Calculated properties

bond scission of adsorbed OBO that gives BO* and O* on ruthenium (0001) by r²SCAN+rVV10//rev-vdW-DF2 (remark: the same calculation in rev-vdW-DF2 missed its lab check) -> activation barrier from the adsorbed reactant 1.06 eV